r2SCAN meta-GGA run on Ba1 La1 Si2 Zn2 (P-3m1), (11-20) slab, 4.2 Å thick layer finished: mean nearest-neighbour (NN) spacing = 2.610 Å, slab thickness between the outermost nuclei = 2.664 Å, min. internuclear distance = 2.318 Å
r2SCAN+D3(BJ) run on Pt2 S10 Sn3 (C2/m), nanosheet, 1 layer thick finished: mean nearest-neighbour (NN) spacing = 2.466 Å, distance between the outermost atomic planes = 2.972 Å, lattice parameter a = 3.609 Å, unit cell dimension b = 31.08 Å
DFT (PBEsol) run on Au2 Ni1 Zn1, thin film exposing the (110) face, about 8 Å thick, with copper in place of the outermost gold finished: mean nearest-neighbour (NN) spacing = 2.418 Å, distance between the outermost atomic planes = 6.428 Å, d_NN between a substituted site and the rest of the film = 2.377 Å
r2SCAN meta-GGA run on L10 PdCd, (1 1 0) slab, 8.5 Å thick layer finished: mean nearest-neighbour (NN) spacing = 2.792 Å, slab thickness between the outermost nuclei = 6.708 Å, min. internuclear distance = 2.745 Å
r2SCAN meta-GGA run on Ba1 Cu2 S2 (Pnma), (0 0 1) slab, 5.1 Å thick layer finished: mean nearest-neighbour (NN) spacing = 2.411 Å, slab thickness between the outermost nuclei = 3.627 Å, min. internuclear distance = 2.245 Å
r2SCAN meta-GGA run on Ag2 Al2 Cu1 (R-3m), (10-11) slab, 4.9 Å thick layer finished: mean nearest-neighbour (NN) spacing = 2.506 Å, slab thickness between the outermost nuclei = 3.898 Å, min. internuclear distance = 2.458 Å
HSE06 hybrid DFT run on Ga2 Mn1 O4 (C2/m), (0 1 0) slab, 6.0 Å thick layer (remark: not the ground state) finished: mean nearest-neighbour (NN) spacing = 1.866 Å, slab thickness between the outermost nuclei = 5.145 Å, min. internuclear distance = 1.774 Å
r2SCAN meta-GGA run on Al3 Fe1 Si2 Zr3 (P-62m), (10-10) slab, 17.1 Å thick layer finished: mean nearest-neighbour (NN) spacing = 2.550 Å, slab thickness between the outermost nuclei = 15.65 Å, min. internuclear distance = 2.476 Å
rev-vdW-DF2 run on Mn1 S2 (R-3m), nanosheet, 2-layer-thick film finished: mean nearest-neighbour (NN) spacing = 2.318 Å, distance between the outermost atomic planes = 8.480 Å, mean spacing of neighbouring layers = 5.777 Å
r2SCAN meta-GGA run on Sn2 Ta1 Ti3 (P-3m1), (10-10) slab, 4.0 Å thick layer finished: mean nearest-neighbour (NN) spacing = 2.790 Å, slab thickness between the outermost nuclei = 3.066 Å, min. internuclear distance = 2.756 Å
DFT (PBEsol) run on Au1 Bi1 O2, thin film exposing the (001) face, film thickness ~12 Å, plane indexed on the ordered lattice, Sb replacing the outermost Bi atoms finished: mean nearest-neighbour (NN) spacing = 2.043 Å, distance between the outermost atomic planes = 9.169 Å, d_NN between a substituted site and the rest of the film = 2.027 Å
r2SCAN+D3(BJ) run on NbBSe (R-3m), sheet, 2 layers finished: mean nearest-neighbour (NN) spacing = 2.295 Å, distance between the outermost atomic planes = 16.57 Å, mean spacing of neighbouring layers = 9.888 Å
r2SCAN meta-GGA run on Ag3AsSe4 (Pmn21), (100) surface, 11.9 Å film finished: mean nearest-neighbour (NN) spacing = 2.460 Å, slab thickness between the outermost nuclei = 11.54 Å, min. internuclear distance = 2.341 Å
r2SCAN meta-GGA run on Fe4 Ni3 (R3m), (11-20) slab, 6.2 Å thick layer finished: mean nearest-neighbour (NN) spacing = 2.405 Å, slab thickness between the outermost nuclei = 5.147 Å, min. internuclear distance = 2.312 Å
HSE06 hybrid DFT run on F3 Ge1 K1 (P21/m), (0 1 0) slab, 11.2 Å thick layer finished: mean nearest-neighbour (NN) spacing = 2.008 Å, slab thickness between the outermost nuclei = 10.53 Å, min. internuclear distance = 1.829 Å
DFT (PBEsol) run on Co1 Sc1 Zr2, thin film exposing the (100) face, film thickness ~9 Å, plane indexed on the ordered lattice, Fe replacing the outermost Co atoms finished: mean nearest-neighbour (NN) spacing = 2.470 Å, distance between the outermost atomic planes = 8.115 Å, d_NN between a substituted site and the rest of the film = 2.459 Å
DFT (PBEsol) run on Bi1 In5 Mg2 (Pbam), (1 0 0) slab, 10.2 Å thick layer finished: mean nearest-neighbour (NN) spacing = 3.041 Å, slab thickness between the outermost nuclei = 8.682 Å, min. internuclear distance = 2.957 Å
DFT (PBEsol) run on Mg2ScSn3, (100) film, about 9 Å thick ({110} on the underlying tetragonal axes), with Cd for the outermost Mg finished: mean nearest-neighbour (NN) spacing = 3.077 Å, distance between the outermost atomic planes = 7.101 Å, d_NN between a substituted site and the rest of the film = 3.123 Å
r2SCAN meta-GGA run on Cu1 Ga1 La1 Pd1 (R3m), (11-20) slab, 6.5 Å thick layer finished: mean nearest-neighbour (NN) spacing = 2.608 Å, slab thickness between the outermost nuclei = 4.414 Å, min. internuclear distance = 2.453 Å
r2SCAN meta-GGA run on NaCl-type ScSe, (1 1 0) slab, 9.5 Å thick layer finished: mean nearest-neighbour (NN) spacing = 2.646 Å, slab thickness between the outermost nuclei = 7.978 Å, min. internuclear distance = 2.563 Å
r2SCAN meta-GGA run on As1 Cu1 F1 Sr1 (P4/nmm), (1 0 0) slab, 10.2 Å thick layer finished: mean nearest-neighbour (NN) spacing = 2.377 Å, slab thickness between the outermost nuclei = 8.488 Å, min. internuclear distance = 2.257 Å
DFT (PBEsol) run on Al2 Fe1 Mn1, thin film exposing the (110) face, about 8 Å thick, with cobalt in place of the outermost iron finished: mean nearest-neighbour (NN) spacing = 2.459 Å, distance between the outermost atomic planes = 6.531 Å, d_NN between a substituted site and the rest of the film = 2.408 Å
r2SCAN meta-GGA run on Sc2ZrN3 (P-3m1), (11-20) surface, 9.5 Å film finished: mean nearest-neighbour (NN) spacing = 2.150 Å, slab thickness between the outermost nuclei = 7.808 Å, min. internuclear distance = 2.089 Å
r2SCAN+rVV10 run on C (P6/mmm), nanosheet, 4-layer-thick film finished: mean nearest-neighbour (NN) spacing = 1.419 Å, distance between the outermost atomic planes = 10.70 Å, mean spacing of neighbouring layers = 3.568 Å